Within r²SCAN with HSE06 band edges, Nb substituting for Al in ordered Ga₀.₂₅Al₀.₇₅P (P4̄3m, no. 215) (ordered phase of the alloy) (remark: less sure for a partly filled d or f shell) is found to have a (2+/+) thermodynamic transition level above the valence band edge of 0.40 eV, a (2+/+) thermodynamic transition level below the conduction band edge of 1.90 eV, a (+/0) thermodynamic transition level above the valence band edge of 1.02 eV and a (+/0) thermodynamic transition level below the conduction band edge of 1.28 eV.
oxygen vacancy (V_O) close to the interface between amorphous La₂O₃ and amorphous HfO₂ (1.5 Å from interface 2 in a-La₂O₃, coordinated by 1 Hf and 2 La) was studied in HSE06 (remark: one site in one model), where its M_tot (spin) for charge state +1 equals 1 Bohr magnetons, its closest Hf···La approach across the vacancy at charge state +1 equals 3.86 angstrom and its max. Hirshfeld spin per atom (Hf, q = +1) equals 0.33 Bohr magnetons.
Within scalar-relativistic CCSD(T), a two-atom system of uncharged Si and Fe in free space (lowest state found, head-on (180° c.m. scattering), c.m. energies) (remark: not checked against measurements) is found to have a minimum approach distance at an energy of 1 eV of 1.654 angstrom, a minimum approach distance at an energy of 3 eV of 1.552 angstrom, a minimum approach distance at an energy of 10 eV of 1.355 angstrom, a minimum approach distance at an energy of 100 eV of 0.886 angstrom, a minimum approach distance at an energy of 300 eV of 0.672 angstrom and a minimum approach distance at an energy of 1000 eV of 0.4499 angstrom.
Within r²SCAN with HSE06 band edges, Rh on Ge's site in α-quartz GeO2 (P3121) (in the growth that favours it most, with chemical potentials relative to the elements of -0.21 eV for Rh and -2.57 eV for Ge) (remark: an unsure finite-size correction; not checked against measurements) is found to have an E_f(q = +3, EF = E_VBM) of -0.11 eV and an E_f(q = -3, EF = E_VBM) of 18.14 eV.
Within RPBE ΔSCF on r²SCAN+rVV10 geometries, a C atom (bonded to 3 H and N; C-N 1.46 Å) of intact adsorbed Hf(NEtMe)4 on Ru(0001), with a quarter layer of O in hcp hollows (2×2) (coverage 0.57 per nm²) (remark: its lab check passed, but had no case like this; the hole is probably overscreened in this small cell; a charge-transfer final state, so the main line may lie higher) is found to have an EB(C 1s) (EF = 0, calibrated to one experimental line) of 286.32 eV.
a single F atom inserted into amorphous W₂C (averaged over the simulated samples) was studied in r2SCAN (remark: not checked against measurements; the search's rougher settings may have chosen the wrong site or path; the chain of hops may not join up in DFT; an unconverged hop may be higher; a learned potential made the glass), where its ΔE_ZPE for the activation energy of permeation from F₂(g) equals 0.03 eV.
Within HSE06 on r²SCAN geometries, an O atom (neighbours Ga at 1.91 Å (which has 4 O), Zn at 1.99 Å (4 O), Zn at 2.06 Å (4 O), In at 2.27 Å (5 O); 2.94 Å from the defect) at an O vacancy with one H 2.0 Å away (charge 0; as H on metal; the missing O was bonded to 2 In and 2 Zn; the metals nearest to the vacant site are In at 2.1 Å, In at 2.2 Å, Zn at 2.2 Å, Zn at 2.4 Å and Zn at 3.4 Å) in amorphous In-Ga-Zn-O (In:Ga:Zn = 2:1:1) (remark: a learned potential made the glass; it may ionize in a larger cell; this form is never the stable one in HSE06) is found to have an integrated s spin density within the atom's PAW sphere of 0.009 electrons and a p-projected spin density integrated over the atomic PAW sphere of 0.043 electrons.
Within PBEsol on HSE06 geometries, a defect pair of In substituting for Hf and Zr substituting for Hf in monoclinic hafnium(IV) oxide (P2₁/c, no. 14) (charge 0, spin 1/2, about C1 symmetry, nucleus: Hf with 7 O at 2.07 to 2.18 Å, 2.07 Å from the atom with the most spin) is found to have a site spin magnetisation (Voronoi-cell integration) of -0.012 electrons.